Simulation summary

formula & system & functional & remark & NQCC C_Q for Ga-71 [MHz] \\
\hline
low-density a-InGaZnO$_{4}$ model with ρ = 5.24 g·cm⁻³ & Ga atom (bonded to 4 O; 3.17 Å from the defect) at an O vacancy holding two H (charge +2; as one H on metal and a hydroxyl; the missing O was bonded to 2 In and 1 Ga; nearest metals Ga at 1.8 Å, In at 2.3 Å, In at 2.4 Å, Ga at 3.2 Å and In at 3.4 Å) & LAK on r²SCAN geometries & such values missed their lab check; a learned potential made the glass; the sign means little, as η is near 1 & 15.8 \\